Sn3Ge4Se4Te3 (R3m), +2.4% biaxial strain parallel to (0001), zero out-of-plane strain by SevenNet-0 (machine-learned potential) => strain-induced change in total energy 9.306 meV per atom, mean in-plane stress (negative in compression) 2.100 GPa